GGA-PBE run on tetragonal Ca4P2O [I4/mmm, No. 139] finished: computed lowest direct band-gap energy E_dir = 1.411 eV